Mo at the Pd position (site 2 of 2) in orthorhombic AlPd₂ [Pnma, no. 62] (dopant: Mo, 6.25%) was studied in MS-B86bl, where its density of states within about 0.4 eV of the Fermi level equals 0.429 states/eV per atom.

Cd at the In position in tetragonal InPt₂U₂ [P4/mbm, no. 127] (dopant: Cd, 25%) was studied in DFT-LDA (remark: not the ground state), where its density of states within about 0.4 eV of the Fermi level equals 2.576 states/eV per atom, its spin polarisation near the Fermi level equals 59.99 %, its net spin moment of the cell equals 12.59 μB and its largest spin moment on one atom equals 1.421 μB.

Within GGA-PBEsol, Pd2Te3 [R-3m] is found to have a density of states within about 0.4 eV of the Fermi level of 0.536 states/eV per atom.

Within GGA-PBEsol, P at the C position in GaTa₂C MAX phase (sublattice concentration 1/8) is found to have a density of states within about 0.4 eV of the Fermi level of 0.401 states/eV per atom.

Within r2SCAN+D3(BJ), Sn at the Nb position in trigonal Nb₂C (diniobium carbide) [P3̄m1, no. 164] (sublattice concentration 1/18) is found to have a density of states within about 0.4 eV of the Fermi level of 0.380 states/eV per atom.

Hf at the Sc position in rhombohedral Pd₄Sc₂LaMg [R3̄m, no. 166] (sublattice concentration 1/8) was studied in HSE, where its density of states within about 0.4 eV of the Fermi level equals 0.541 states/eV per atom.

Zn at the Nb position (site 3 of 3) in orthorhombic Nb₅Si₃ (pentaniobium trisilicide) [Fmmm, no. 69] (sublattice concentration 1/20) was studied in r2SCAN+SOC, where its density of states within about 0.4 eV of the Fermi level equals 0.367 states/eV per atom.

tetragonal PtCo₂V [P4/mmm, no. 123] was studied in r2SCAN+rVV10 (remark: doubtful), where its density of states within about 0.4 eV of the Fermi level equals 0.688 states/eV per atom, its spin polarisation near the Fermi level equals -76.39 % and its largest spin moment on one atom equals 1.621 μB.